Simulation summary

At the rev-vdW-DF2 level, CH3C(CH)CH3 adsorbed on Cu(111) shows a Bader net charge Q_ads of -0.32 e, an adsorption-induced work function shift Δφ for a surface area of 0.9 nm² per adsorbate of -0.86 eV and a top harmonic vibrational frequency of the adsorbed species of 3023 1/cm.